ScHf4P5 in R-3m by DFT (r2SCAN) => wavelength of the reflectance dip 510 nm, R at the reflectance dip 35 %
TiCo2Zn in Fm-3m by DFT (r2SCAN) => wavelength of the reflectance dip 560 nm, R at the reflectance dip 50 %